formula, symmetry, theory, result
ZnNiCr4S8, "F-43m, no. 216", r2SCAN shifted to the HSE06 gap, RI (long-wavelength limit) 2.98; high-frequency relative permittivity 8.88; refractive index at a wavelength of 589 nm 3.49; photon energy hν at the 1 per micron onset of direct absorption 1.81 eV; calculated excess of the optical onset over the energy gap 0.44 eV; photon energy hν at the 10 per micron onset of direct absorption 1.85 eV
Y2Ni4IrGe3, "P-4m2, no. 115", r²SCAN, bandwidth of hyperbolic dispersion 0.00 eV; absorptive part ε_2 of the interband dielectric function averaged from 800 to 2500 nm 34